Q: What does transition-state theory with Eckart tunneling on ωB97M-V//ωB97X-D3(BJ) give for the gas-phase ligand exchange RuF5 + SiH2Cl2 → RuClF4 + SiH2ClF (remark: not checked against measurements; overstated, as the saddle lies below the reactants)?
A: The common logarithm of the high-pressure limiting rate coefficient in cm³ molecule⁻¹ s⁻¹ at 100 °C is -9.6, the common logarithm of the high-pressure limiting rate coefficient in cm³ molecule⁻¹ s⁻¹ at 200 °C is -9.7, the common logarithm of the high-pressure limiting rate coefficient in cm³ molecule⁻¹ s⁻¹ at 300 °C is -10.3 and the common logarithm of the high-pressure limiting rate coefficient in cm³ molecule⁻¹ s⁻¹ at 400 °C is -10.9.

Task: estimate the PBE0-D3(BJ)/SMD//B3LYP-D4 result for Si–O bond cleavage by NH₃ in the low-k organosilicate cluster model Si(CH₃)₃-OSiH₃ in aqueous solution (3 added explicit waters, c(etchant) = 1 mol/L, along the associative path) (remark: this method missed its lab check; the change with temperature is unreliable).
Answer: common logarithm of the transition-state theory (TST) rate per bond per second in 1 molar etchant at 80 °C -5.0

Task: estimate the harmonic transition-state theory on RPBE//rev-vdW-DF2 result for fluorine loss from adsorbed SiFI₂ (SiFI₂* → SiI₂* + F*) on the Si/Ti-terminated C54-TiSi₂(131) slab with bulk axes a < b < c (remark: the barrier may be far too high, as the path may not begin at the reactant's lowest pose; further bonds break past the saddle).
Answer: log10(kf/s⁻¹) at 200 °C 8.5, log10(kf/s⁻¹) at 300 °C 9.2, log10(kf/s⁻¹) at 400 °C 9.7 and log10 of the reverse rate constant in s⁻¹ at 300 °C, per site at unit coverages 6.9

Q: What does HISS give for interstitial H near the interface of pseudomorphic Si0.75Ge0.25 on Si(001) (4.1 Å into the Si from interface 1, bonded to 2 Si at charge +1, bonded to 1 Si at charge -1) (remark: one site in one model; a metastable level in HSE06; its depth differs with its charge; the same calculation in HSE06 missed its lab check)?
A: The +1/0 trap level above the Si₀.₇₅Ge₀.₂₅ valence band edge is 0.90 eV.

Task: estimate the r²SCAN-D4//PBE0-D3(BJ) result for the gas-phase reaction Sr(EtCp)2 → Sr(EtCp) + EtCp (remark: not checked against measurements).
Answer: BDE_298 352.1 kJ mol⁻¹

Q: What does LAK on r²SCAN geometries give for a Zn atom (bonded to 5 O at 1.97 to 2.27 Å) in InGaZnO₄ in a low-density amorphous state at 5.24 g/cm³ (defect-free quenched configuration #2) (remark: such values missed their lab check; a learned potential made the glass)?
A: The ⁶⁷Zn C_Q is 35.5 MHz.

Task: estimate the RPBE//rev-vdW-DF2 result for atomic Cl on O-precovered Mo(110) (10.7 O/nm²) (surface cell area 1.12 nm²) (remark: the same calculation in rev-vdW-DF2 missed its lab check on clean surfaces; the layer has a lower arrangement that the search missed).
Answer: binding energy to the surface (negative if bound) -3.34 eV and E_ads − E_ads(clean surface), positive if weaker 0.49 eV

Task: estimate the LAK result for N_i in an m-HfO₂(001) stack with TaN(001) electrodes on both sides (interface #1, 2.2 Å from the electrode's outermost atomic layer, 7.5×10¹³/cm²) (remark: one site in one model; includes another atom's leaving its site).
Answer: number of electrons the electrode gains from the defect, from Bader analysis -0.19 and Bader charge of the N atom -1.74 e

Task: estimate the a collision-limit estimate on PBE0-D3(BJ) result for the gas-phase reaction Sn(OAc)2 → Sn(OAc) + OAc (remark: not checked against measurements).
Answer: upper bound on log10(k∞/s⁻¹) at 200 °C -22.9, upper bound on log10(k∞/s⁻¹) at 300 °C -15.5 and upper bound on log10(k∞/s⁻¹) at 400 °C -10.3

Task: estimate the DFT-r2SCAN result for Cu incorporated on the Mg sublattice in rock-salt magnesium monoxide (charge-state-specific ground-state geometry) (remark: the supercell may bias an open shell's anisotropy; not checked against measurements).
Answer: lowest eigenvalue of the elastic dipole tensor in charge state 0 (positive for lattice expansion) -2.7 eV, second-largest principal component of the elastic dipole tensor for charge state 0 (positive if the defect expands the lattice) 1.9 eV and largest principal value of the elastic dipole tensor in charge state 0 (positive for lattice expansion) 1.9 eV

Task: estimate the r²SCAN on r²SCAN+rVV10 geometries result for a Pca2_1 HfO₂ (101) slab in vacuum (4 cation layers) (polar axis along c, clean surfaces) (remark: not checked against measurements; includes the effect of the field from its faces' net charge).
Answer: surface excess energy per unit area relative to the parent crystal, averaged over both sides 1.946 J/m² and energy above the bulk monoclinic (P21/c) polymorph 1167.0 meV per cation

Q: What does DFT-r2SCAN give for AlN (wurtzite), Ca content 8.33% and Zr content 8.33% of cation sites ((0001) film, biaxial strain ε = +3%, one quasi-random cation arrangement in an Al₄₀Ca₄Zr₄N₄₈ cell) (remark: the same calculation in r2SCAN+rVV10 missed its lab check)?
A: The thickness coupling coefficient kt² is 19.5 %.

Q: What does optB88-vdW//rev-vdW-DF2 give for the elementary step SiICH₂CHCH₂* + * → SiCH₂CHCH₂* + I* on NiSi₂(111) with Si termination (remark: the same calculation in rev-vdW-DF2 missed its lab check)?
A: The ETS − EIS, with the adsorbed reactant as initial state is 0.18 eV.

Q: What does ωB97M-V without VV10//ωB97X-D3(BJ) give for gaseous CaCl (name: calcium monochloride)?
A: The permanent electric dipole moment is 4.17 D.

Q: What does r²SCAN on r²SCAN+rVV10 geometries give for a surface W atom (bonded to H and 10 W, and to C and Pt of the adsorbate; 0.1 Å above the adsorbate-free surface's top heavy atom) beside reacted Pt(MeCp)Me3 (split into C8H13Pt (on W) and CH3 (on W)) on adsorbate-free W(110) (adsorption density 0.88 nm⁻²) (remark: other products may be lower)?
A: The ground-state QTAIM charge of W is 0.23 e and the Bader charge on W in the core-hole state, including the charge of the hole is -0.35 e.

Q: What does scalar-relativistic r²SCAN give for an isolated neutral P–Co atom pair (lowest state found, E(AB) − E(A) − E(B)) (remark: not checked against measurements)?
A: The pair potential V(r) at r = 0.5 Å is 795.3 eV, the pair potential V(r) at r = 0.6 Å is 459.5 eV and the pair potential V(r) at r = 0.7 Å is 269.2 eV.